According to r2SCANh, Bi2Ti3O9 [C2/c] (remark: with spin-orbit coupling) has a decomposition energy ΔEd (compound minus competing phases) of 56 meV atom⁻¹. At the r²SCAN level, Hf4Zr6Co9AuSn2Bi8 [P-4] shows a decomposition energy ΔEd (compound minus competing phases) of 9 meV atom⁻¹. According to r2SCAN+U, Cs5NiO2(O2)2 [P-1] has a decomposition energy ΔEd (compound minus competing phases) of 19 meV atom⁻¹. According to r²SCAN, In2SnSe3 [P-3m1] (remark: with spin-orbit coupling) has a decomposition energy ΔEd (compound minus competing phases) of 122 meV atom⁻¹.